DFT results

DFT (PBEsol) run on CdBaO2 [#166] (remark: doubtful: two programs disagree under PBEsol) finished: isotropic Young's modulus in the Voigt–Reuss–Hill (VRH) scheme = 47.32 GPa, polycrystalline shear wave velocity = 1.528 km s⁻¹, ΘD (elastic) = 203.3 K
DFT (PBEsol) run on Zn3InAu2 [#115] finished: isotropic Young's modulus in the Voigt–Reuss–Hill (VRH) scheme = 12.62 GPa, Hill-averaged Poisson ratio = 0.477
DFT (PBEsol) run on ZrPtPdZn [Imm2] finished: isotropic Young's modulus in the Voigt–Reuss–Hill (VRH) scheme = 38.88 GPa, Hill-averaged Poisson ratio = 0.463